DFT results

Compound & Space group & Method & Volume [Å³/atom] \\
\hline
Au3CuSn4 & P-3m1 & DFT-r2SCAN & 21.8 \\